Calculated properties

tetragonal CdBaTe2 (space group I-4m2, no. 119) by r²SCAN => bulk modulus B_0 37 GPa